Calculated properties

Q: What does r2SCAN+rVV10 give for indium-site lithium in indium(III) phosphide?
A: The Li–P nearest-neighbour bond length for charge -2 is 2.39 Å and the Li off-site displacement, q = -2 is 0.11 Å.